YN(100) [Fm-3m] on top of AgAlSe2(110) [I-42d] was studied in r2SCAN+rVV10, where its work per unit area to separate the interface into two free surfaces equals 0.900 J/m^2, its shortest nearest-neighbor distance across the interface equals 1.90 Å and its interface dipole equals -2.40 eV.
Within r2SCAN+rVV10, Pm-3n W(110) on P-4m2 AlInAs2(100) [zincblende (110)] is found to have a shortest nearest-neighbor distance across the interface of 2.56 Å and an interface dipole of -0.408 eV.
an AlGaAs (6.25% Al)/Al0.625Ga0.375As0.625Sb0.375 heterostructure, strained to GaAs (001) was studied in HSE06 with spin–orbit coupling, where its conduction band discontinuity ΔEc (positive if higher in Al0.625Ga0.375As0.625Sb0.375) equals 0.179 eV, its valence band discontinuity ΔEv (positive if higher in Al0.0625Ga0.9375As) equals -0.257 eV, its calculated band gap Eg of Al0.0625Ga0.9375As equals 1.37 eV and its calculated band gap Eg of Al0.625Ga0.375As0.625Sb0.375 equals 1.30 eV.
La3MgN (space group Pm-3m, No. 221) was studied in DFT (r2SCAN), where its calculated band gap equals 0.00 eV.
Within r2SCAN+rVV10, InSe(0001) [P6_3/mmc] on top of Bi2Se3(0001) [R-3m] is found to have a work per unit area to separate the interface into two free surfaces of 0.276 J/m^2, a shortest nearest-neighbor distance across the interface of 3.69 Å and an interface dipole of -0.0184 eV.
Within r2SCAN+rVV10, NbIr3(110) [Pm-3m] on top of Sb(0001) [R-3m] is found to have a work per unit area to separate the interface into two free surfaces of 3.26 J/m^2, a shortest nearest-neighbor distance across the interface of 2.68 Å and a ΔΦ (NbIr3 relative to Sb) of 0.439 eV.
Within r2SCAN+rVV10 with HSE06 band edges, Pnma GeS(001) on Pna21 CdP2(100) is found to have a valence band discontinuity ΔEv (positive if higher in GeS) of 0.269 eV and a conduction band discontinuity ΔEc (positive if higher in GeS) of -0.160 eV.
Within r2SCAN+rVV10 with HSE06 band edges, the K3Sb(10-10) [P6_3/mmc]/CuInS2(101) [I-42d] heterointerface is found to have a valence band discontinuity ΔEv (positive if higher in K3Sb) of 0.323 eV and a conduction band discontinuity ΔEc (positive if higher in K3Sb) of 0.00341 eV.
Within r2SCAN+rVV10, ZrGeO4(001) [I4_1/a] on top of LiTa3O8(010) [C2/c] is found to have a work per unit area to separate the interface into two free surfaces of 2.08 J/m^2, a shortest nearest-neighbor distance across the interface of 2.14 Å and an interface dipole of -0.369 eV.
Within r2SCAN+rVV10 with HSE06 band edges, the PdGe(011) [Pnma]/As2Te3(001) [C2/m] interface (remark: this method failed a lab check: a barrier's change between two metals on one substrate) is found to have an electron Schottky barrier of 0.129 eV and a hole Schottky barrier of 0.536 eV.
Within r2SCAN+rVV10 with HSE06 band edges, I41/a CaZnF4(112) on Pnma YCuS2(100), fit 2 is found to have a valence band discontinuity ΔEv (positive if higher in CaZnF4) of -4.56 eV and a conduction band discontinuity ΔEc (positive if higher in CaZnF4) of 0.614 eV.
In experiments on CdTe (zincblende, F-43m), the bulk modulus is 42 GPa. hexagonal cadmium telluride was studied in r2SCAN+rVV10, where its bulk elastic modulus equals 42 GPa.
Within HSE06 with spin-orbit coupling where it matters, over all directions, ordered In0.75Ga0.25N (space group Cm, No. 8) is found to have an effective mass of electrons of 0.11 m₀.
NbAs2(20-1) [C2/m] on top of CaCN2(01-12) [R-3m], coincidence cell 2 was studied in r2SCAN+rVV10, where its shortest nearest-neighbor distance across the interface equals 2.02 Å and its interface dipole equals 1.41 eV.
Within DFT (r2SCAN), MoSi2 on an AlGaAs2(001) substrate is found to have a specific interfacial energy of 2.15 J/m^2.
Within DFT (r2SCAN), Ag7Sn (space group Fm-3m, No. 225) is found to have a ΔHf of 0.01 eV per atom.
Within r2SCAN+rVV10, YF3(111) [Pnma] on top of InSb(110) [F-43m] is found to have a work per unit area to separate the interface into two free surfaces of 0.547 J/m^2, a shortest nearest-neighbor distance across the interface of 2.25 Å and an interface dipole of -0.641 eV.
L12 Fe3Ga was studied in DFT (r2SCAN), where its ΔHf equals -0.13 eV per atom.
Within r2SCAN+rVV10 with HSE06 band edges, the InSe(0001) [R3m]/La4Ti3O12(01-12) [R-3] heterointerface is found to have a valence band discontinuity ΔEv (positive if higher in InSe) of 0.0325 eV and a conduction band discontinuity ΔEc (positive if higher in InSe) of -3.34 eV.
Within DFT (r2SCAN), VRh2 (space group Pnma) is found to have a net magnetic moment μ of 0.00 μB per atom.
P63mc ZnO(11-20) on I-42d CuGaS2(101) was studied in r2SCAN+rVV10 with HSE06 band edges, where its valence band discontinuity ΔEv (positive if higher in ZnO) equals -1.60 eV and its conduction band discontinuity ΔEc (positive if higher in ZnO) equals -1.27 eV.
Within r2SCAN+rVV10 with HSE06 band edges, the BN(110) [F-43m]/NbO2(100) [I4_1/a] heterointerface is found to have a valence band discontinuity ΔEv (positive if higher in BN) of -1.76 eV and a conduction band discontinuity ΔEc (positive if higher in BN) of 2.52 eV.
MgF2(100) [P4_2/mnm] on top of PbZrO3(011) [Pbam] was studied in r2SCAN+rVV10, where its work per unit area to separate the interface into two free surfaces equals 0.947 J/m^2, its shortest nearest-neighbor distance across the interface equals 2.01 Å and its interface dipole equals 0.982 eV.
Within r2SCAN+rVV10, Lu(0001) [P6_3/mmc] on top of ZrO2(101) [P4_2/nmc] is found to have a shortest nearest-neighbor distance across the interface of 2.07 Å and an interface dipole of -0.214 eV.
the Ca2Sn(101) [Pnma]/La2O2Se(01-11) [P-3m1] heterointerface was studied in r2SCAN+rVV10 with HSE06 band edges, where its valence band discontinuity ΔEv (positive if higher in Ca2Sn) equals 2.30 eV and its conduction band discontinuity ΔEc (positive if higher in Ca2Sn) equals -0.585 eV.
Within r2SCAN+rVV10, P212121 BaGeO3(001) on P63mc InN(10-10) is found to have a work per unit area to separate the interface into two free surfaces of 1.37 J/m^2, a shortest nearest-neighbor distance across the interface of 2.16 Å and an interface dipole of -1.70 eV.
ScAlN2(100) [Pmc2_1] [wurtzite (11-20)] on top of YPO4(110) [I4_1/amd] was studied in r2SCAN+rVV10, where its work per unit area to separate the interface into two free surfaces equals 1.36 J/m^2, its shortest nearest-neighbor distance across the interface equals 1.89 Å and its interface dipole equals 0.112 eV.
Within r2SCAN+rVV10, SrNb2O6(011) [P2_1/c] on top of Ba2TiO4(001) [P2_1/c] is found to have a work per unit area to separate the interface into two free surfaces of 1.58 J/m^2, a shortest nearest-neighbor distance across the interface of 2.02 Å and an interface dipole of 0.648 eV.
Os(0001) [P6_3/mmc] on top of ZrSi2(021) [Cmcm] was studied in r2SCAN+rVV10, where its work per unit area to separate the interface into two free surfaces equals 4.66 J/m^2, its shortest nearest-neighbor distance across the interface equals 2.28 Å and its ΔΦ (Os relative to ZrSi2) equals 0.477 eV.
Within r2SCAN+rVV10 with HSE06 band edges, the Ca4As2O(101) [I4/mmm]/Mg3Sb2(0001) [P-3m1] heterointerface, coincidence cell 3 is found to have a valence band discontinuity ΔEv (positive if higher in Ca4As2O) of -0.711 eV and a conduction band discontinuity ΔEc (positive if higher in Ca4As2O) of 0.631 eV.
MgAl2Se4(0001) [R-3m] on top of Si(100) [Fd-3m], coincidence cell 3 was studied in r2SCAN+rVV10, where its work per unit area to separate the interface into two free surfaces equals 0.246 J/m^2, its shortest nearest-neighbor distance across the interface equals 3.36 Å and its interface dipole equals -0.657 eV.
In the lab, the interface of Si with Ge shows a conduction band offset of 0.26 eV (in size, capacitance-voltage) and a valence band offset of 0.39 eV (Ge's edge is the higher, (001) face, Ge deposited by CVD on (001) Si, probably not pseudomorphic, reverse-bias capacitance). Within HSE06 with spin–orbit coupling, a Ge/Si heterostructure, strained to Si0.1875Ge0.8125 (001) is found to have a conduction band discontinuity ΔEc (positive if higher in Si) of -0.740 eV, a valence band discontinuity ΔEv (positive if higher in Ge) of 0.619 eV, a calculated band gap Eg of Ge of 0.710 eV and a calculated band gap Eg of Si of 0.589 eV.